Computed values

[r2SCAN] HfZr₄TaN₆ [No. 156]: electrical resistivity at 300 K = 41.1 μΩ cm
[r2SCAN] Nb₃Ru [No. 223]: electrical resistivity at 300 K = 28.1 μΩ cm